Relaxed structures from a DFT study of interstitial Cu at the threading mixed (a+c) dislocation in ZnO (P63mc)

They can include metastable forms and reference structures, such as a clean host or a free molecule. Learned potentials proposed many of the starting structures, and made any amorphous part.

The defect in the dipole's cell (CuO336Zn336), relaxed in r2SCAN:
673
Lattice="19.4025 -19.5811 2.2742 19.1206 19.5811 -3.3933 0 0 10.4225" pbc="T T T"
O 21.893 9.299 -1.965
O 17.096 12.103 -2.021
O 23.548 12.129 -1.993
O 15.593 14.994 -1.964
O 20.341 12.104 -1.937
O 18.886 14.916 -1.831
O 22.127 14.928 -1.825
Zn 28.328 7.547 -1.736
Zn 13.816 10.275 -1.67
Zn 26.71 10.277 -1.603
O 17.65 17.725 -1.616
O 20.866 17.715 -1.613
Zn 15.459 13.066 -1.474
Zn 26.864 4.751 -1.353
Zn 25.144 7.494 -1.415
Zn 17.018 10.206 -1.436
Zn 23.505 10.265 -1.388
Zn 25.169 13.071 -1.405
Zn 18.688 7.415 -1.319
Zn 21.943 7.458 -1.282
Zn 20.272 10.228 -1.336
Zn 18.708 13.014 -1.31
Zn 21.951 13.042 -1.289
Zn 17.246 15.818 -1.191
Zn 20.505 4.665 -1.109
Zn 23.725 4.684 -1.141
Zn 20.509 15.823 -1.134
Zn 28.873 2.106 -1.001
Zn 35.781 0.862 -0.922
Zn 32.563 1.19 -0.942
Zn 25.717 1.924 -0.883
Zn 19.271 18.613 -0.893
Zn 19.346 1.902 -0.829
Zn 22.537 1.903 -0.831
Zn 30.64 -0.587 -0.674
O 32.955 4.785 -0.608
Zn 24.515 -0.896 -0.517
Zn 27.673 -0.844 -0.529
O 8.452 1.939 -0.525
O 11.651 1.883 -0.544
Zn 34.62 3.726 -0.382
O 7.223 4.703 -0.294
Zn 26.576 -3.677 -0.166
Zn 13.008 0.556 -0.231
O 31.694 -4.42 -0.127
O 10.553 4.619 -0.137
O 9.031 7.47 -0.092
Zn 29.862 -3.602 0.032
Zn 3.657 0.912 0.027
Zn 6.851 0.928 0.005
Zn 10.028 0.874 -0.01
O 10.696 10.309 0.048
Zn 17.034 -3.74 0.146
O 29.899 4.786 0.113
Zn 28.379 -6.46 0.154
Zn 5.591 3.73 0.241
O 12.307 7.378 0.158
O 28.268 7.541 0.228
Zn 8.837 3.71 0.298
O 13.956 4.397 0.341
O 13.867 10.296 0.325
Zn 7.368 6.536 0.429
O 26.657 10.302 0.364
Zn 31.62 -6.35 0.464
Zn 12.126 3.567 0.504
Zn 31.615 4.015 0.493
O 15.47 7.354 0.474
O 15.505 13.101 0.515
O 12.354 -4.71 0.644
O 26.853 4.71 0.613
Zn 10.597 6.461 0.594
O 25.119 7.486 0.552
O 17.053 10.223 0.551
O 20.277 10.24 0.643
O 23.479 10.283 0.584
O 25.115 13.118 0.568
Zn 15.583 -6.556 0.692
O 33.837 -1.735 0.697
Zn 29.949 6.672 0.668
O 18.716 7.4 0.666
O 21.946 7.444 0.694
O 18.718 13.05 0.673
O 21.928 13.08 0.688
O 10.744 -7.471 0.809
O 17.245 4.542 0.766
O 23.741 4.646 0.833
Zn 12.233 9.269 0.785
Zn 28.329 9.404 0.831
O 17.264 15.88 0.799
O 20.488 15.88 0.848
Zn 33.327 -3.665 0.882
O 20.528 4.619 0.875
Zn 13.825 6.317 0.926
Zn 14.017 -9.326 0.96
Zn 14.052 -3.885 1.048
O 32.551 1.366 1.015
O 28.984 1.972 0.962
Zn 13.8 12.184 0.954
O 35.752 0.993 1.05
O 22.581 1.846 1.149
O 25.788 1.859 1.091
Zn 26.771 6.603 1.102
Zn 15.398 9.255 1.061
Zn 25.117 9.356 1.136
O 19.238 18.683 1.085
O 7.581 -7.451 1.188
Zn 12.426 -6.57 1.228
O 9.292 -4.682 1.209
O 16.164 1.708 1.171
O 19.373 1.826 1.156
Zn 28.477 3.842 1.182
Zn 17.072 6.465 1.244
Zn 18.653 9.291 1.242
Zn 17.067 12.092 1.198
Zn 23.558 12.132 1.246
Zn 15.57 14.931 1.241
O 30.61 -0.557 1.264
Zn 15.577 3.616 1.346
Zn 23.573 6.541 1.326
Zn 21.903 9.325 1.27
Zn 20.33 12.099 1.294
Zn 10.816 -9.317 1.418
O 27.706 -0.926 1.437
Zn 35.503 -0.943 1.434
Zn 20.34 6.521 1.369
Zn 18.872 14.879 1.391
Zn 22.114 14.904 1.408
O 6.19 -4.629 1.466
O 11.321 -1.947 1.51
O 14.913 -1.4 1.538
O 21.348 -0.964 1.49
O 24.553 -0.958 1.463
Zn 18.893 3.722 1.546
Zn 25.359 3.748 1.49
O 8.157 -1.822 1.649
O 18.122 -1.027 1.55
Zn 32.506 -0.647 1.587
Zn 22.152 3.736 1.577
O 34.535 3.866 1.572
Zn 17.652 17.648 1.621
Zn 20.852 17.67 1.618
Zn 9.244 -6.564 1.707
O 4.955 -1.832 1.742
O 12.967 0.582 1.725
Zn 10.943 -3.835 1.763
O 23.361 -3.752 1.78
O 26.625 -3.745 1.825
Zn 27.446 0.998 1.779
Zn 30.705 1.508 1.849
O 20.144 -3.758 1.859
Zn 17.819 0.9 1.917
Zn 20.989 0.942 1.891
Zn 24.198 0.947 1.855
Zn 34.215 1.953 1.854
O 23.358 -14.885 1.959
O 21.911 -6.547 2.033
O 25.152 -6.539 2.004
O 29.952 -3.664 2.033
O 3.673 0.958 2.006
O 6.876 0.981 1.983
O 10.046 0.95 1.961
O 20.138 -14.893 2.05
O 21.903 -12.117 2.12
O 25.15 -12.101 2.081
O 23.574 -9.328 2.1
O 26.835 -9.309 2.138
O 28.421 -6.488 2.14
O 16.971 -3.884 2.107
Zn 7.814 -3.71 2.084
Zn 14.851 0.622 2.092
O 20.348 -9.342 2.217
O 18.705 -6.586 2.233
Zn 4.617 -3.718 2.224
Zn 22.961 -1.855 2.207
Zn 26.157 -1.846 2.213
Zn 29.362 -1.756 2.157
O 5.611 3.778 2.224
O 16.978 -14.839 2.274
O 18.697 -12.095 2.306
Zn 19.767 -1.858 2.268
Zn 13.036 -1.446 2.333
Zn 9.816 -0.973 2.338
O 31.405 3.691 2.348
O 8.877 3.777 2.287
Zn 19.862 -18.706 2.356
Zn 16.582 -1.974 2.365
Zn 6.578 -0.921 2.422
O 7.387 6.574 2.411
O 17.132 -9.319 2.502
O 31.678 -6.341 2.466
Zn 21.773 -4.647 2.525
Zn 24.989 -4.635 2.493
Zn 3.356 -0.939 2.472
O 12.208 3.668 2.506
Zn 21.775 -15.881 2.553
Zn 28.276 -4.567 2.615
Zn 33.085 4.68 2.629
O 10.637 6.497 2.581
O 29.857 6.553 2.63
Zn 18.593 -15.906 2.691
Zn 23.541 -13.06 2.681
O 15.513 -12.06 2.665
Zn 25.204 -10.241 2.732
Zn 23.543 -7.446 2.676
Zn 26.778 -7.417 2.712
O 15.495 -6.544 2.657
Zn 18.638 -4.686 2.709
Zn 11.729 1.738 2.675
Zn 2.08 1.852 2.736
Zn 5.283 1.881 2.699
Zn 8.49 1.872 2.707
Zn 20.333 -13.078 2.79
Zn 21.989 -10.267 2.779
Zn 28.442 -10.236 2.83
Zn 20.359 -7.47 2.8
O 12.274 9.271 2.781
O 28.258 9.333 2.796
O 13.927 -9.3 2.926
Zn 30.031 -7.371 2.91
O 13.852 -3.666 2.91
O 33.404 -3.588 2.885
Zn 7.24 4.672 2.931
O 13.879 6.314 2.929
Zn 18.792 -10.255 2.98
Zn 31.591 -4.428 3.047
O 13.854 12.178 2.955
Zn 17.169 -13.048 3.062
O 12.324 -12.042 3.139
Zn 17.176 -7.453 3.101
Zn 10.534 4.575 3.075
O 26.7 6.512 3.072
Zn 9.008 7.463 3.127
O 15.441 9.236 3.057
O 25.08 9.312 3.105
O 12.334 -6.503 3.196
Zn 15.507 -4.655 3.2
O 28.351 3.687 3.152
O 17.108 6.424 3.233
O 18.674 9.269 3.225
O 21.896 9.296 3.246
O 17.102 12.092 3.189
O 23.552 12.123 3.218
O 15.608 14.964 3.243
Zn 15.611 -10.218 3.339
Zn 30.014 4.716 3.269
O 20.339 6.475 3.348
O 23.537 6.482 3.299
Zn 10.654 10.31 3.264
O 20.346 12.098 3.274
O 10.736 -9.277 3.385
O 35.472 -0.866 3.405
O 15.642 3.536 3.351
Zn 12.242 7.364 3.366
O 18.895 14.901 3.378
O 22.132 14.921 3.386
Zn 14.015 -12.959 3.514
O 32.465 -0.605 3.548
O 18.901 3.653 3.535
O 25.287 3.657 3.462
Zn 13.84 4.395 3.521
Zn 28.344 7.504 3.463
Zn 13.815 10.271 3.54
Zn 14.01 -7.453 3.567
O 22.118 3.662 3.557
Zn 26.72 10.261 3.605
O 17.676 17.691 3.603
O 20.88 17.702 3.599
O 9.161 -6.501 3.675
O 10.802 -3.705 3.725
Zn 15.409 7.344 3.686
Zn 15.462 13.046 3.74
Zn 12.416 -10.195 3.792
O 24.124 0.858 3.834
O 27.34 0.888 3.766
O 30.62 1.304 3.836
O 34.222 2.089 3.837
Zn 25.151 7.484 3.795
Zn 17.019 10.198 3.776
Zn 23.51 10.259 3.823
Zn 25.175 13.063 3.805
Zn 12.512 -4.667 3.891
Zn 33.845 -1.894 3.892
O 17.777 0.826 3.892
O 20.94 0.862 3.869
Zn 26.879 4.739 3.879
Zn 18.688 7.411 3.892
Zn 21.945 7.455 3.928
Zn 20.275 10.222 3.875
Zn 18.712 13.003 3.902
Zn 21.955 13.035 3.922
O 14.771 0.567 4.05
Zn 17.203 4.597 3.975
Zn 17.252 15.795 4.023
Zn 10.841 -7.437 4.056
O 7.727 -3.634 4.056
Zn 20.505 4.663 4.101
Zn 23.723 4.683 4.068
Zn 20.513 15.813 4.076
O 4.564 -3.658 4.2
O 19.717 -1.934 4.245
O 22.918 -1.926 4.187
O 26.124 -1.921 4.196
O 29.289 -1.901 4.155
Zn 35.77 0.898 4.234
Zn 28.867 2.069 4.165
O 19.86 -18.642 4.334
O 16.587 -2.103 4.341
O 12.954 -1.323 4.294
O 9.729 -0.883 4.324
Zn 32.561 1.251 4.318
Zn 25.729 1.908 4.285
Zn 19.284 18.603 4.314
Zn 7.626 -7.445 4.435
O 6.508 -0.847 4.402
Zn 30.699 -0.638 4.389
Zn 16.145 1.848 4.38
Zn 19.346 1.9 4.38
Zn 22.54 1.9 4.371
O 21.776 -15.833 4.531
Zn 9.325 -4.714 4.458
O 21.713 -4.692 4.499
O 24.961 -4.675 4.477
O 3.307 -0.874 4.451
O 28.284 -4.617 4.614
O 32.996 4.883 4.578
O 18.571 -15.835 4.664
O 23.538 -13.024 4.658
O 25.204 -10.224 4.711
O 23.516 -7.455 4.652
O 26.788 -7.426 4.698
O 18.541 -4.75 4.675
Zn 6.188 -4.652 4.707
Zn 21.324 -0.892 4.717
Zn 24.517 -0.891 4.693
Zn 27.694 -0.847 4.685
O 2.035 1.91 4.712
O 5.242 1.937 4.677
O 8.454 1.938 4.685
O 11.653 1.882 4.667
O 20.307 -13.04 4.763
O 21.959 -10.251 4.752
O 28.469 -10.22 4.818
O 20.294 -7.485 4.768
Zn 11.243 -2.074 4.753
Zn 14.886 -1.309 4.772
Zn 18.106 -0.914 4.772
Zn 34.607 3.759 4.818
O 18.733 -10.247 4.948
O 30.083 -7.373 4.911
Zn 8.123 -1.876 4.881
O 7.224 4.701 4.916
O 17.109 -13.006 5.026
Zn 23.337 -3.691 5.005
Zn 26.579 -3.684 5.035
Zn 4.931 -1.872 4.975
Zn 13.01 0.556 4.982
Zn 18.292 -17.737 5.109
O 17.079 -7.494 5.066
O 31.691 -4.424 5.077
Zn 20.143 -3.677 5.091
O 10.553 4.618 5.074
O 9.032 7.468 5.119
Zn 23.401 -14.916 5.193
Zn 25.135 -6.493 5.234
O 15.348 -4.767 5.156
Zn 29.867 -3.593 5.233
Zn 3.66 0.911 5.235
Zn 6.853 0.928 5.215
Zn 10.029 0.874 5.2
Zn 20.209 -14.93 5.29
Zn 25.159 -12.104 5.311
O 15.52 -10.247 5.301
Zn 23.584 -9.302 5.335
Zn 21.918 -6.494 5.269
O 29.775 4.831 5.253
O 10.696 10.303 5.26
Zn 21.945 -12.119 5.358
Zn 26.817 -9.291 5.363
Zn 28.38 -6.459 5.358
Zn 17.032 -3.745 5.357
O 12.307 7.376 5.368
O 28.228 7.569 5.427
Zn 17.091 -14.894 5.536
O 13.903 -13.016 5.475
Zn 20.388 -9.316 5.46
O 13.898 -7.508 5.531
Zn 18.743 -6.528 5.476
Zn 5.593 3.728 5.451
Zn 8.838 3.708 5.509
O 13.868 10.293 5.535
Zn 18.774 -12.107 5.552
Zn 31.539 4.3 5.583
O 13.954 4.397 5.551
Zn 7.369 6.534 5.64
O 26.644 10.313 5.572
Zn 17.2 -9.325 5.744
Zn 31.617 -6.353 5.673
Zn 12.126 3.566 5.715
O 15.468 7.354 5.684
O 15.503 13.101 5.729
O 12.321 -10.257 5.759
O 26.835 4.708 5.845
Zn 10.598 6.46 5.805
O 25.106 7.49 5.763
O 17.052 10.225 5.763
O 23.474 10.287 5.796
O 25.11 13.124 5.777
Zn 15.6 -12.104 5.893
Zn 15.583 -6.572 5.906
O 12.345 -4.726 5.852
O 33.864 -1.801 5.886
Zn 29.9 6.705 5.865
O 18.711 7.402 5.877
O 21.937 7.449 5.904
O 20.273 10.243 5.855
O 18.716 13.052 5.885
O 21.925 13.083 5.899
O 10.742 -7.486 6.02
O 17.24 4.545 5.976
O 23.717 4.654 6.042
Zn 12.234 9.266 5.997
Zn 28.317 9.422 6.042
O 17.259 15.879 6.014
Zn 33.338 -3.708 6.08
O 28.762 1.936 6.142
O 20.516 4.623 6.085
Zn 13.824 6.316 6.138
O 20.485 15.882 6.06
Zn 14.011 -9.343 6.17
O 35.906 0.937 6.213
Zn 13.801 12.179 6.167
Zn 14.047 -3.918 6.254
O 32.88 1.071 6.285
O 25.687 1.861 6.271
Zn 26.756 6.606 6.314
Zn 15.398 9.254 6.273
Zn 25.112 9.36 6.345
O 19.228 18.686 6.294
Zn 12.425 -12.093 6.394
O 7.586 -7.464 6.399
Zn 12.423 -6.585 6.44
O 9.293 -4.689 6.42
O 30.64 -0.793 6.383
O 16.158 1.712 6.38
O 19.359 1.829 6.365
O 22.544 1.85 6.354
Zn 28.474 3.847 6.417
Zn 17.067 12.093 6.411
Zn 17.069 6.466 6.456
Zn 23.562 6.547 6.538
Zn 18.651 9.292 6.454
Zn 21.899 9.328 6.482
Zn 20.329 12.101 6.506
Zn 23.556 12.135 6.457
Zn 15.564 14.931 6.455
Zn 10.815 -9.334 6.627
Zn 35.514 -0.971 6.613
Zn 15.573 3.618 6.556
Zn 20.334 6.524 6.58
Zn 18.869 14.881 6.604
Zn 22.112 14.907 6.619
O 6.194 -4.636 6.677
O 11.323 -1.953 6.722
O 21.349 -0.961 6.701
O 24.555 -0.954 6.677
O 27.729 -0.915 6.676
Zn 25.327 3.752 6.691
O 14.919 -1.387 6.752
O 18.125 -1.024 6.761
Zn 18.884 3.723 6.758
Zn 22.134 3.739 6.789
O 34.568 3.858 6.785
Zn 17.637 17.653 6.82
Zn 20.845 17.673 6.827
Zn 9.246 -6.571 6.918
O 8.161 -1.827 6.861
Zn 32.519 -0.808 6.864
O 12.964 0.579 6.937
Zn 10.943 -3.841 6.975
O 23.364 -3.753 6.99
O 26.629 -3.753 7.031
O 4.962 -1.839 6.954
Zn 30.108 0.929 7.007
Zn 27.239 0.979 7.026
O 18.246 -17.665 7.081
O 20.147 -3.755 7.069
Zn 17.809 0.901 7.128
Zn 20.964 0.94 7.104
Zn 24.131 0.94 7.076
Zn 34.514 1.918 7.101
Cu 31.984 2.433 7.052
O 23.361 -14.886 7.169
O 21.913 -6.545 7.244
O 25.153 -6.541 7.215
O 29.943 -3.728 7.248
O 10.049 0.948 7.172
O 3.698 0.95 7.215
O 6.886 0.977 7.193
O 20.145 -14.89 7.261
O 21.908 -12.115 7.331
O 25.151 -12.104 7.291
O 23.575 -9.328 7.311
O 26.833 -9.318 7.347
O 28.416 -6.515 7.346
O 16.972 -3.881 7.318
Zn 7.816 -3.714 7.295
Zn 14.847 0.625 7.304
O 20.353 -9.337 7.428
O 18.709 -6.578 7.441
Zn 4.62 -3.724 7.434
Zn 22.959 -1.86 7.416
Zn 26.149 -1.864 7.411
Zn 29.321 -1.873 7.414
O 5.62 3.777 7.435
O 16.992 -14.83 7.501
O 18.709 -12.086 7.518
Zn 19.767 -1.857 7.478
Zn 13.043 -1.459 7.542
Zn 9.82 -0.975 7.548
O 8.881 3.776 7.499
O 31.405 4.073 7.526
Zn 19.863 -18.702 7.555
Zn 16.584 -1.972 7.574
Zn 6.582 -0.923 7.632
O 7.389 6.575 7.623
O 17.143 -9.301 7.709
O 31.68 -6.351 7.677
Zn 21.774 -4.646 7.736
Zn 24.988 -4.638 7.706
Zn 3.363 -0.943 7.682
O 12.21 3.668 7.719
Zn 21.778 -15.883 7.761
Zn 28.258 -4.611 7.834
O 10.639 6.498 7.793
O 29.841 6.624 7.829
Zn 18.6 -15.905 7.901
Zn 23.543 -13.062 7.892
O 15.538 -12.019 7.856
Zn 25.202 -10.245 7.944
Zn 23.542 -7.447 7.887
Zn 26.771 -7.431 7.925
O 15.494 -6.537 7.87
Zn 18.641 -4.68 7.919
Zn 11.73 1.737 7.886
Zn 5.298 1.881 7.913
Zn 8.496 1.871 7.919
Zn 33.219 4.801 7.873
Zn 20.338 -13.077 8
Zn 21.99 -10.266 7.99
Zn 28.442 -10.24 8.041
Zn 20.36 -7.466 8.011
Zn 2.117 1.85 7.951
O 12.276 9.273 7.993
O 28.252 9.365 8.007
O 13.924 -9.295 8.136
Zn 30.032 -7.379 8.123
O 13.847 -3.661 8.109
O 33.399 -3.589 8.094
Zn 7.246 4.673 8.143
O 13.881 6.315 8.141
Zn 18.796 -10.246 8.19
O 13.856 12.183 8.167
Zn 17.175 -13.031 8.263
Zn 17.181 -7.438 8.312
Zn 31.596 -4.443 8.269
Zn 10.538 4.576 8.287
O 26.7 6.531 8.285
Zn 9.01 7.465 8.339
O 15.441 9.238 8.269
O 25.076 9.32 8.315
O 12.31 -12.036 8.363
O 12.332 -6.497 8.408
Zn 15.507 -4.645 8.412
O 28.383 3.723 8.382
O 17.109 6.425 8.445
O 18.672 9.274 8.437
Zn 15.623 -10.187 8.547
O 23.536 6.484 8.513
Zn 10.655 10.312 8.475
O 10.727 -9.268 8.594
O 35.444 -0.865 8.598
O 15.644 3.538 8.563
Zn 29.963 4.846 8.593
O 20.339 6.477 8.56
Zn 12.244 7.366 8.578
Zn 14.048 -12.869 8.723
O 18.903 3.654 8.748
O 25.287 3.655 8.668
Zn 13.841 4.396 8.734
Zn 14.009 -7.446 8.777
O 32.386 -0.673 8.815
O 22.12 3.663 8.771
O 9.158 -6.497 8.885
O 10.803 -3.704 8.938
O 30.559 1.274 8.883
Zn 15.41 7.346 8.898
Zn 12.409 -10.18 9.003
O 27.344 0.918 9.004
O 34.24 2.053 9.05
Zn 12.516 -4.662 9.105
Zn 33.837 -1.903 9.128
O 17.777 0.828 9.104
O 20.942 0.864 9.083
O 24.129 0.864 9.057
Zn 17.205 4.599 9.188
Zn 10.838 -7.43 9.268
O 7.725 -3.632 9.267
O 14.77 0.573 9.263
O 4.561 -3.654 9.411
O 22.916 -1.926 9.395
O 26.117 -1.925 9.389
O 29.29 -1.9 9.395
O 19.922 -18.662 9.534
O 19.717 -1.933 9.456
O 12.956 -1.323 9.505
O 9.727 -0.882 9.534
Zn 7.621 -7.438 9.646
O 16.587 -2.099 9.55
O 6.505 -0.845 9.613
Zn 16.146 1.851 9.593
O 21.792 -15.835 9.741
Zn 9.323 -4.711 9.669
O 21.714 -4.691 9.71
O 24.962 -4.672 9.689
O 3.301 -0.871 9.662
O 28.278 -4.62 9.829
O 18.6 -15.845 9.879
O 23.543 -13.023 9.869
O 25.205 -10.223 9.923
O 23.517 -7.454 9.864
O 26.788 -7.426 9.911
O 18.542 -4.746 9.885
Zn 6.185 -4.648 9.918
Zn 21.324 -0.892 9.93
O 2.028 1.91 9.927
O 5.238 1.938 9.89
O 20.314 -13.038 9.974
O 21.962 -10.249 9.963
O 28.47 -10.219 10.029
O 20.295 -7.482 9.979
Zn 11.243 -2.072 9.963
Zn 14.889 -1.303 9.981
Zn 18.106 -0.912 9.984
O 30.084 -7.371 10.124
Zn 8.121 -1.874 10.092
O 17.117 -12.995 10.231
O 18.736 -10.241 10.159
Zn 23.337 -3.689 10.219
Zn 4.927 -1.869 10.185
Zn 18.39 -17.751 10.332
O 17.08 -7.48 10.278
Zn 20.145 -3.674 10.304
Zn 23.412 -14.915 10.405
Zn 25.136 -6.491 10.446
O 15.343 -4.751 10.367
Zn 20.232 -14.927 10.502
Zn 25.163 -12.103 10.524
O 15.532 -10.219 10.511
Zn 23.586 -9.3 10.547
Zn 21.92 -6.492 10.481
Zn 21.952 -12.117 10.57
Zn 26.818 -9.291 10.577
Zn 17.134 -14.88 10.733
O 13.942 -12.941 10.682
Zn 20.393 -9.312 10.671
O 13.9 -7.494 10.74
Zn 18.748 -6.521 10.69
Zn 18.786 -12.1 10.763
O 12.324 -10.227 10.966
Zn 17.213 -9.305 10.96
Zn 15.646 -12.059 11.127
Zn 12.431 -12.062 11.596
O 18.232 -17.677 12.303
